{"compound": "gaseous GaMe2(AsH3)⁻", "system": "singlet, anion of: (arsine)dimethylgallium", "method": "r²SCAN-D4//ωB97X-D3(BJ)", "singlet–triplet electronic energy gap (ET − ES) [eV]": 0.50}
{"compound": "aluminum-doped wurtzite Zn0.67Mg0.33O (12.5% of the cation sites) with 6.25% compensating cation vacancies", "system": "fully relaxed, single Zn23Mg16Al6O48 SQS", "method": "DFT-r2SCAN", "remark": "not checked against measurements", "longitudinal acoustic velocity along c (open circuit) [km s⁻¹]": 6.69}
{"compound": "bond scission of adsorbed Si2H6 that gives SiH3SiH2* and H* on molybdenum (111)", "method": "rev-vdW-DF2", "remark": "this method missed its lab check; it probably has a faster way to split", "ETS − EIS, with the adsorbed reactant as initial state [eV]": 0.04, "saddle-point energy with respect to the gaseous reactant [eV]": -1.98}
{"compound": "RhAl (CsCl prototype), Σ5 (310)[001] symmetric tilt GB, Co on Rh site", "system": "solute concentration at the boundary of 1 atom/0.84 nm²", "method": "DFT-r2SCAN", "remark": "not checked against measurements", "solute-induced change in the work of separation per solute atom in the Rice-Wang model, lowest-energy site on either fracture surface (negative = embrittling) [eV]": 0.06, "areal change in separation energy caused by the solute, for the most favorable site on either fracture surface [J/m^2]": 0.01, "surface binding energy of the solute with respect to a substitutional site in bulk RhAl, most stable site on either fracture surface, negative for binding [eV]": -0.08}
{"compound": "a free-standing (111) film of 4 cation layers cut from monoclinic (P21/c) ZrO2", "system": "bare", "method": "HSE06 on r²SCAN+rVV10 geometries", "remark": "not checked against measurements; the k-mesh can miss a band edge", "two-surface average ionization energy (IE) [eV]": 7.80, "mean of the top- and bottom-surface EAs [eV]": 2.44, "calculated Eg (counting any surface states) [eV]": 5.36}
{"compound": "reaction SiCl* + H* → HCl* + Si* on Si-terminated tetragonal MoSi2(112) precovered with 14.5 O per nm²", "system": "A = 1.24 nm²", "method": "harmonic transition-state theory on optB88-vdW//rev-vdW-DF2", "remark": "the same calculation in rev-vdW-DF2 missed its lab check on clean surfaces' barriers; the surface itself rearranges; the layer rearranges into a higher form than its reference, and a lower one may exist; the layer has a lower arrangement that the search missed; the barrier may be too high, as the path starts above the reactants' lowest state; may include a further rebuilding of the surface", "common logarithm of the rate constant of the forward reaction in s⁻¹ per site, at 200 °C and unit coverages": -28.8, "common logarithm of the rate constant of the forward reaction in s⁻¹ per site, at 300 °C and unit coverages": -21.5, "common logarithm of the rate constant of the forward reaction in s⁻¹ per site, at 400 °C and unit coverages": -16.3, "log10 of the site-normalized backward rate constant in s⁻¹ at unit coverages, 300 °C": 1.9}
{"compound": "In-Ga-Zn oxide (amorphous, 4:1:1 metal atomic ratio)", "system": "In atom (bonded to 5 O; to 6 O without the defect; 2.36 Å from the defect) at an O vacancy (charge +2; the missing O was bonded to 3 In and 1 Zn; nearest metals In at 2.4 Å, In at 2.4 Å, In at 2.5 Å, Zn at 2.5 Å and Zn at 3.2 Å)", "method": "DFT-r2SCAN", "remark": "such values missed their lab check, which had only other elements; a learned potential made the glass", "¹¹⁵In quadrupolar coupling constant C_Q [MHz]": 281, "EFG asymmetry parameter η": 0.64}
{"compound": "neutral Mn atom interacting with a neutral Hf atom in vacuum", "system": "lowest electronic state found, positive when Hf carries the partial positive charge", "method": "scalar-relativistic r²SCAN", "electric dipole moment μ(r = 1.3 Å) [D]": 0.23, "electric dipole moment μ(r = 1.4 Å) [D]": -0.04, "electric dipole moment μ(r = 1.5 Å) [D]": -0.18, "electric dipole moment μ(r = 1.6 Å) [D]": -0.29, "electric dipole moment μ(r = 1.8 Å) [D]": -0.07, "electric dipole moment μ(r = 2 Å) [D]": 0.84}
{"compound": "gaseous NbO(NH2)2⁻", "system": "anion of: diamidooxoniobium", "method": "ωB97M-V//ωB97X-D3(BJ)", "lowest-energy spin multiplicity": 1}
{"compound": "MoF6 adsorbed on bare W(110)", "system": "coverage 0.88 per nm², intact", "method": "vdW-DF2", "remark": "partly dissociated, with a bond stretched by over 18%; at best metastable, as a reacted form is lower in r2SCAN+rVV10", "minimum F-W distance between adsorbate F and surface W [Å]": 2.07}
{"compound": "Ge_Zn with added H near the a-Al2O3/a-InGaZn4O7 interface", "system": "2.3 angstroms inside the InGaZn4O7 (amorphous) from interface 1", "method": "DFT-HSE06", "remark": "one site in one model; this method missed its lab check", "A_iso(73Ge) of the atom with the highest spin population, q = +2 [MHz]": -658.8}
{"compound": "surface-bound SiH2Cl2 on silicon-terminated Mo3Si(110)", "method": "RPBE//rev-vdW-DF2", "remark": "the same calculation in rev-vdW-DF2 missed its lab check; some starts fell apart, so it may be short-lived", "adsorption energy (negative values indicate binding) [eV]": -0.77, "formation energy relative to HCl(g), SiH4(g) and H2(g) [eV]": -2.19}
{"compound": "reaction Al(acac)(CH3)2* → Al(acac)(CH3)* + CH3* on Co(0001)", "system": "acac: acetylacetonate", "method": "RPBE//rev-vdW-DF2", "remark": "this method puts whole depositions too far uphill", "reaction energy with each species adsorbed separately [eV]": -0.49}
{"compound": "amorphous InGaZnO4 of low density (5.53 g/cm³)", "system": "Zn atom (bonded to 3 O; to 4 O without the defect; 3.77 Å from the defect) at interstitial H (charge -1; as a hydroxyl; nearest metals Ga at 2.4 Å, Ga at 2.5 Å, Zn at 2.5 Å, Zn at 2.7 Å and In at 2.9 Å)", "method": "DFT-r2SCAN", "remark": "not checked against measurements; a learned potential made the glass; metals trap two of the electrons, and in HSE06 such forms are almost never as stable as charge +1; includes a lasting rearrangement of the glass; without the cell's charged background, about 0.2 eV higher per unit of positive charge; with the core hole its sign may differ", "Zn 1s binding energy shift in the initial-state approximation, relative to the Zn mean in the pristine film [eV]": 0.94, "ΔEB(Zn 1s, initial state) with respect to the same site in the defect-free cell [eV]": 0.43}
{"compound": "an extra Al atom in amorphous SiO2 of ordinary density, built by bond switching", "system": "charge +2, Fermi level at mid-gap, mean over cells' lowest sites", "method": "PBEsol on r²SCAN geometries", "remark": "not checked against measurements; the glass is a bond-switching model", "solution energy relative to bulk Al [eV]": 2.66, "incorporation energy relative to an isolated Al atom [eV]": -1.15}
{"compound": "wurtzite-structure AlN containing 8.33 at.% calcium and 8.33 at.% silicon relative to total cations", "system": "film orientation (0001), biaxial strain 0%, one Al40Ca4Si4N48 SQS, switching path: uniform, via layered hexagonal", "method": "r²SCAN+rVV10", "transition-state cell volume normalised by the number of cation sites [Å³]": 19.12, "c/a ratio in the transition-state geometry": 1.425, "calculated Eg (at the transition state) [eV]": 3.55}
{"compound": "Al(CH3)3 adsorbed on Al-terminated Al3Ta(110)", "method": "rev-vdW-DF2", "remark": "this method missed its lab check on binding energies; some starts fell apart, so it may be short-lived", "harmonic-oscillator adsorption free energy at 10 Pa, 200 °C [eV]": 0.24, "harmonic-oscillator adsorption free energy at 10 Pa, 300 °C [eV]": 0.52, "harmonic-oscillator adsorption free energy at 10 Pa, 400 °C [eV]": 0.80}
{"compound": "gas-phase reaction SiH4 → SiH3 + H", "method": "rev-vdW-DF2//PBE0-D3(BJ)", "remark": "not checked against measurements", "reaction enthalpy at 298 K [kJ mol⁻¹]": 376.4}
{"compound": "amorphous In-Zn oxide (In:Zn = 1:3)", "system": "O atom (neighbours Zn at 1.84 Å (which has 3 O), Zn at 2.00 Å (4 O), Zn at 2.04 Å (4 O), Zn at 2.06 Å (4 O); 2.66 Å from the defect) at an O vacancy holding two H (charge +1; as two H on metals; the missing O was bonded to 4 Zn; nearest metals Zn at 1.7 Å, Zn at 2.0 Å, Zn at 2.5 Å, Zn at 3.2 Å and Zn at 3.5 Å)", "method": "LAK on r²SCAN geometries", "remark": "a learned potential made the glass; the structure isn't a minimum in HSE06; this form is never the stable one in HSE06", "s-orbital spin population in the atom's PAW sphere [electrons]": 0.002, "p contribution to the atom's net spin in its projector augmented-wave (PAW) sphere [electrons]": 0.066}
{"compound": "GaAs:Bi (F-43m, N_Bi = 6.9×10²⁰ cm⁻³, 3.12% of As sites)", "system": "periodically repeated neutral impurity with -43m point symmetry, at the pure host's r2SCAN lattice constants", "method": "DFT-r2SCAN", "remark": "not checked against measurements", "mean nearest-neighbour distance of bismuth [Å]": 2.635, "shift of Bi away from its nominal lattice site [Å]": 0.00, "⟨dNN⟩ of the replaced atom in the pure host [Å]": 2.454}
{"compound": "gas-phase dissociative ionization e⁻ + Si(nBu)F3 → Si(nBu)F2⁺ + F + 2 e⁻", "method": "B2GP-PLYP-D3(BJ)//ωB97X-D3(BJ)", "remark": "not checked against measurements", "thermochemical threshold at 0 K [eV]": 13.97}
{"compound": "hexagonal VSi2 (vanadium disilicide)", "space_group": "P6_222", "system": "(11-22) surface, outer planes as cut: VSi2/VSi2/VSi/Si at depths of 0.0/0.3/1.5/1.6 Å", "method": "RPBE//rev-vdW-DF2", "remark": "not checked against measurements", "work function Φ [eV]": 4.25, "experiment": "VSi2 (P6222): work function 3.2 eV (298 K)"}
{"compound": "an isolated pair of neutral S and Pb atoms", "system": "lowest electronic state found, head-on collision, by centre-of-mass energy", "method": "scalar-relativistic Hartree-Fock", "remark": "not checked against measurements", "apsis of the collision at 300 eV [Å]": 0.858, "apsis of the collision at 1000 eV [Å]": 0.615, "apsis of the collision at 3000 eV [Å]": 0.4285}
{"compound": "AlH(CH3)Cl on Al/Co-terminated CoAl(110)", "method": "optB88-vdW//rev-vdW-DF2", "remark": "the same calculation in rev-vdW-DF2 missed its lab check; some starts fell apart, so it may be short-lived", "adsorption energy (negative values indicate binding) [eV]": -2.65, "formation energy taking Al(s), CH4(g), HCl(g) and H2(g) as the reference states [eV]": -2.89}